{"compound": "Sr2Sb2O2Se3", "space_group": "C2/c", "system": "NSP calculation", "method": "DFT (r2SCAN)", "E_form [eV per atom]": -1.68}
{"compound": "Tb4MnNi3Si4", "space_group": "Pm", "method": "DFT (r2SCAN)", "E_form [eV per atom]": -0.78}